r2SCAN+U and HSE06 gives the manganese scandium indium fluoride MnScInF6 (P312) a C11 of 71.4 GPa, a C12 of 46.6 GPa, a C13 of 23.0 GPa, a C33 of 26.5 GPa, a C44 of 9.3 GPa and a C15 of -3.5 GPa.

r2SCAN predicts that Be2GeSiN4 (I-4) has an effective longitudinal optical phonon frequency of 116 meV.